Within r2SCAN meta-GGA, the (011̄2) surface of rhombohedral HfZr₄N₅ (space group R3̄m, No. 166) is found to have a r2SCAN molecular adsorption energy of CH₄ of -0.19 eV.

Within r2SCAN meta-GGA, orthorhombic K₂CuSb (space group Cmcm, No. 63) is found to have a total magnetic moment per atom of 0.0 μB per atom.